## HfZrO4 (Pc, monoclinic), defect pair of Y at the Hf position and Mg at the Hf position, polar orthorhombic phase, Hf and Zr in alternate (001) planes, charge 0, spin 1/2, about C1 symmetry, nucleus: Mg with 6 O at 1.98 to 2.32 Å, part of the defect, 3.04 Å from the atom with the most spin
hybrid DFT (HSE06) results
remark: a lower, rearranged state exists; the isotropic part lacks core polarization
A_iso(²⁵Mg): 0.37 MHz
axial component b of the ²⁵Mg hyperfine tensor (A∥ = A_iso + 2b): -0.12 MHz

## scission of the In-O bond of In(OH)2(H2O)-OGa(OH)2(H2O) by HCl in aqueous medium, with In(OH)2(H2O)-OGa(OH)2(H2O) a cluster model of an oxide of In, Ga, Zn or Sn such as IGZO or ITO, explicit solvation by 3 extra waters, 1 molar etchant in preassociated form, bond from metal to entering group formed first
ωB97M-V/SMD//B3LYP-D4 results
remark: this method missed its lab check; includes the metal's uptake of water; the metal may hold too few waters; forms with a further bridge, which can be much lower, were left out
first transition-state free energy referenced to the reactants at infinite separation (indium–chlorine bond formation, 25 °C): -73.5 kJ mol⁻¹
relative free energy of the product complex (PC) at 25 °C, with the sum of the isolated reactants set to zero: -94.7 kJ mol⁻¹